Calculated properties

We ran GGA-PBEsol on NaBaNb2O6 (P4/mmm) and found that its C33 is 385.4 GPa, its C44 is 83.52 GPa and its Poisson's ratio from the Hill-averaged bulk and shear moduli is 0.266.

When tetragonal ordered Cd0.25Zn0.75O (I-42m) is calculated with GGA-PBEsol, the C33 is 149.7 GPa, the C44 is 50.94 GPa, the Poisson's ratio from the Hill-averaged bulk and shear moduli is 0.390, the longitudinal sound velocity v_l (polycrystalline) is 5.385 km s⁻¹, the transverse elastic wave velocity in the polycrystal is 2.289 km s⁻¹ and the θ_D^el is 330.1 K.

When Ti4WCo3 (P4/mmm) is calculated with GGA-PBEsol, the C33 is 313.4 GPa, the C44 is 58.76 GPa, the Poisson's ratio from the Hill-averaged bulk and shear moduli is 0.366, the longitudinal sound velocity v_l (polycrystalline) is 5.633 km s⁻¹, the transverse elastic wave velocity in the polycrystal is 2.592 km s⁻¹ and the θ_D^el is 366.0 K.

We ran GGA-PBEsol on rhombohedral InSnSb (R3m) and found that its C33 is 64.90 GPa, its C44 is 26.06 GPa, its Poisson's ratio from the Hill-averaged bulk and shear moduli is 0.299, its longitudinal sound velocity v_l (polycrystalline) is 3.077 km s⁻¹, its transverse elastic wave velocity in the polycrystal is 1.647 km s⁻¹ and its θ_D^el is 178.8 K.

We ran GGA-PBEsol on Y2Ni4GeAs3 (P-4m2) and found that its C33 is 201.4 GPa, its C44 is 58.65 GPa and its Poisson's ratio from the Hill-averaged bulk and shear moduli is 0.342.

We ran GGA-PBEsol on tetragonal Li2TlI3 (P-4m2) and found that its C33 is 29.45 GPa, its C44 is 5.36 GPa, its Poisson's ratio from the Hill-averaged bulk and shear moduli is 0.353, its longitudinal sound velocity v_l (polycrystalline) is 2.282 km s⁻¹, its transverse elastic wave velocity in the polycrystal is 1.086 km s⁻¹ and its θ_D^el is 113.6 K.

We ran r²SCAN on hexagonal TaFeGe (P-62m) and found that its C33 is 344.9 GPa, its C44 is 129.1 GPa, its Poisson's ratio from the Hill-averaged bulk and shear moduli is 0.304, its longitudinal sound velocity v_l (polycrystalline) is 5.524 km s⁻¹, its transverse elastic wave velocity in the polycrystal is 2.933 km s⁻¹ and its θ_D^el is 406.3 K.

When trigonal PdNi2InSb (P3m1) is calculated with GGA-PBEsol, the C33 is 234.2 GPa, the C44 is 51.81 GPa, the Poisson's ratio from the Hill-averaged bulk and shear moduli is 0.341, the longitudinal sound velocity v_l (polycrystalline) is 4.671 km s⁻¹, the transverse elastic wave velocity in the polycrystal is 2.294 km s⁻¹ and the θ_D^el is 303.8 K.

We ran GGA-PBEsol on hexagonal Nb2WCN2 (P-6m2) and found that its C33 is 740.4 GPa, its C44 is 214.3 GPa, its Poisson's ratio from the Hill-averaged bulk and shear moduli is 0.243, its longitudinal sound velocity v_l (polycrystalline) is 7.616 km s⁻¹, its transverse elastic wave velocity in the polycrystal is 4.435 km s⁻¹ and its θ_D^el is 666.4 K.

We ran GGA-PBEsol on trigonal BaMgAu2Zn2 (P-3m1) and found that its C33 is 81.71 GPa, its C44 is 15.96 GPa, its Poisson's ratio from the Hill-averaged bulk and shear moduli is 0.332, its longitudinal sound velocity v_l (polycrystalline) is 3.308 km s⁻¹, its transverse elastic wave velocity in the polycrystal is 1.660 km s⁻¹ and its θ_D^el is 198.2 K.

When Zr2TiNbN4 (P-6m2) is calculated with GGA-PBEsol, the C33 is 581.8 GPa, the C44 is 116.1 GPa, the Poisson's ratio from the Hill-averaged bulk and shear moduli is 0.272, the longitudinal sound velocity v_l (polycrystalline) is 8.197 km s⁻¹, the transverse elastic wave velocity in the polycrystal is 4.588 km s⁻¹ and the θ_D^el is 687.7 K.

We ran HISS on tetragonal Y2SiS (I41/amd) and found that its C33 is 178.1 GPa, its C44 is 43.97 GPa, its Poisson's ratio from the Hill-averaged bulk and shear moduli is 0.205, its longitudinal sound velocity v_l (polycrystalline) is 6.080 km s⁻¹, its transverse elastic wave velocity in the polycrystal is 3.702 km s⁻¹ and its θ_D^el is 426.9 K.